| formula | symmetry | system | method | remark | result |
|---|---|---|---|---|---|
| decomposition of adsorbed RuO(C6H6) to adsorbed RuO and adsorbed C6H6 on the Ru(10-15) surface | - | - | rev-vdW-DF2 | - | Ru-C bond length in the transition state (breaking bond) 2.61 angstrom; rigid-slab imaginary frequency at the first-order saddle point, given as a positive number 64 cm^-1; q_ads(TS), net Bader charge -0.90 e; zero-point energy correction to the forward activation energy 0.01 eV |
| the aqueous cleavage of the Si-N bond of Si(NHSiH3)F2-NHSiH3 (a cluster model of silicon nitride) by HF with H3O⁺ | - | 3 further explicit waters, etchant at 1 mol/L, its parts already together, associative path | ωB97M-V/SMD//B3LYP-D4 | this method missed its lab check; ωB97M-V's Si-N barriers are far below those from measured etch rates | gas-phase electronic contribution to the activation free energy at 25 °C 98.1 kJ mol⁻¹; implicit solvation term in ΔG‡ (25 °C) -32.5 kJ mol⁻¹; ZPE contribution to ΔG‡ at 25 °C -9.1 kJ mol⁻¹; thermal correction to ΔH‡ at 25 °C (ZPE not included) 0.9 kJ mol⁻¹; entropic barrier −TΔS‡ at 25 °C -4.2 kJ mol⁻¹ |
| fourth intermediate in the aqueous cleavage of the Si-N bond of Si(NH2)3-NHSiF3 (a cluster model of silicon nitride) by water (helped by H3PO4) | - | 3 further explicit waters, etchant at 1 mol/L, associative path; at this point: adduct | B3LYP-D4/C-PCM | - | distance between the central Si and the leaving N 1.996 angstrom; length of the new Si-O bond 1.651 angstrom; ∠(new ligand–central atom–leaving group) 83 degrees |
| Ge dangling bond (Ge_3≡Ge•) with added F near the HfO2/Ge(001) interface | - | in the germanium, 0.4 Å away from interface 1 with HfO2, top (001) face | HSE | one site in one model; shallow levels aren't counted; a lower structure may be missing | stable charge state throughout the Ge band gap 0.00 e |
| ZnGaInO4 | P2/m | Sb on the Ga site (SbGa), Ga and Zn ordered in rows, charge +1, spin 1/2, about Cs symmetry, nucleus: O with 1 Ga at 1.88 Å, 1 Sb at 2.02 Å and 1 Zn at 2.03 Å, 2.02 Å from the atom with the most spin, mean of 2 alike | HSE | this charge is never the stable one | atomic p spin population ρ_p (PAW sphere) 0.106 electrons |
| phenol adsorbed on bare NiSi(010), in the setting Pnma, whose b is the shortest axis | - | molecular adsorbate, areal density 0.89 nm⁻² | r2SCAN+rVV10 | the thin slab distorts; the surface is metastable, as it has a lower form | distortion energy of the surface on adsorption 0.44 eV; adsorbate preparation energy 2.76 eV; interaction energy (E_int) of the distorted fragments, adsorbate and surface -4.97 eV; nonlocal dispersion component of E_ads -0.62 eV |
| a-In–Ga–Zn–O with cation ratio In:Ga:Zn = 2:1:1 | - | Ga atom (bonded to 4 O; 3.46 Å from the defect) at an O vacancy (charge +2; the missing O was bonded to 2 In and 1 Ga; nearest metals In at 2.3 Å, Ga at 2.4 Å, In at 2.4 Å, In at 2.7 Å and Ga at 3.5 Å) | r²SCAN | such values missed their lab check; a learned potential made the glass; includes a lasting rearrangement of the glass | ⁷¹Ga quadrupole coupling constant (C_Q) 18.0 MHz; quadrupole asymmetry parameter η 0.45 |
| the reaction Ir(C2H4)(acac)* → Ir(acac)* + C2H4* on Ir(211) | - | acac: acetylacetonate | harmonic transition-state theory on r2SCAN+rVV10//rev-vdW-DF2 | the same calculation in rev-vdW-DF2 missed its lab check on barriers; DFT didn't follow the whole path | base-10 logarithm of the forward reaction rate constant in s⁻¹ at 200 °C 10.3; base-10 logarithm of the forward reaction rate constant in s⁻¹ at 300 °C 10.6; base-10 logarithm of the forward reaction rate constant in s⁻¹ at 400 °C 10.9; log10 k_b (s⁻¹ per site, unit coverages) at 300 °C 7.6 |
| indium gallium oxide (amorphous, 1 In per 5 Ga) | - | O atom (bonded to 3 Ga at 1.82 to 2.08 Å), defect-free quenched configuration #2 | HSE06 on r2SCAN geometries | such values missed their lab check; a learned potential made the glass | oxygen-17 quadrupolar coupling C_Q -4.62 MHz |
| layered hexagonal AlN alloyed with Zn and Si (8.33% and 8.33% of the cation sublattice, respectively), flat layers imposed | - | pinned to the wurtzite polymorph's (0001) surface mesh, biaxial in-plane strain of -2%, cation disorder from a single Al40Zn4Si4N48 SQS | r2SCAN+rVV10 | not checked against measurements | film energy relative to the wurtzite-type film 611.2 meV per formula unit |
| B at the Σ9 (114)[1-10] symmetric tilt grain boundary in bcc Mo | - | 1.19 solute atoms per nm² | r²SCAN | this method missed its lab check | minimum segregation energy over all sites, relative to the most stable bulk Mo site (negative if bound) -3.45 eV |
| Mg,Ta-codoped polar orthorhombic HfO2 (Pca2₁) with 6.25% Mg and 12.5% Ta on the cation sites | - | mechanically free, single Hf26Ta4Mg2O64 SQS, monodomain, long axis as 1, polarization as 3, sign of P taken from the fluorite reference | r²SCAN | not checked against measurements | e33 -1.42 C/m2; e31 -2.48 C/m2; e32 -1.60 C/m2; e15 -0.37 C/m2; e24 0.58 C/m2 |